{"formula": "Ti2Ni3Pd3", "sg": "C222", "xc": "HSE06", "compression modulus [GPa]": 196}
{"formula": "Y6Zn3AlGa2", "sg": "Immm", "xc": "SevenNet-l3i5 (machine-learned potential)", "compression modulus [GPa]": 64}
{"formula": "Zr8Co3Ni", "sg": "P422, tetragonal", "xc": "EAM (force field)", "compression modulus [GPa]": 128}
{"formula": "Ga3AlP2Bi2", "sg": "R3m, rhombohedral", "xc": "PET-OMat-S (machine-learned potential)", "compression modulus [GPa]": 48}
{"formula": "BeZn4S5", "sg": "I-4m2, tetragonal", "xc": "PET-MAD-S 1.6 (machine-learned potential)", "compression modulus [GPa]": 79}
{"formula": "MgSc2Ta", "sg": "Cmmm, orthorhombic", "xc": "PBEsol", "compression modulus [GPa]": 66}
{"formula": "Ge7C3", "sg": "Imm2, orthorhombic", "xc": "PET-MAD-S 1.6 (machine-learned potential)", "compression modulus [GPa]": 116}
{"formula": "ScAuZnAl", "sg": "F-43m, cubic", "xc": "PBEsol+SOC", "compression modulus [GPa]": 115}
{"formula": "SrSnC", "sg": "P4/nmm", "xc": "PBEsol", "compression modulus [GPa]": 53}
{"formula": "BaZnAsH", "sg": "P4/nmm, tetragonal", "xc": "HSE06", "compression modulus [GPa]": 44}
{"formula": "Ru3Sb", "sg": "P63/mmc, hexagonal", "xc": "PBEsol", "compression modulus [GPa]": 257}
{"formula": "Mg2Pb3", "sg": "R-3m, rhombohedral", "xc": "PET-OMat-S (machine-learned potential)", "compression modulus [GPa]": 38}